ordered Rb0.5K1.5AuBi (space group Pm, no. 6) / r2SCAN+rVV10 / average Bader charge of Rb 0.72 e / average Bader charge of K 0.75 e / average Bader charge of Au -0.70 e / average Bader charge of Bi -0.79 e